Simulation summary

PBEsol+SOC gives BaRh2O6 (P-31m) a DOS within ~0.2 eV of EF of 0.644 states/eV per atom.
r2SCAN gives IrCu₃Al₃ (R3m) a DOS within ~0.2 eV of EF of 0.361 states/eV per atom.